A (3 1 0) slab of Fe₃Co₇ (#12) was studied in r2SCAN, where its WF equals 4.46 eV.

Within r2SCAN, a (1 0 5) slab of Sr₂Cu₆P₅ (#139) is found to have a WF of 4.12 eV.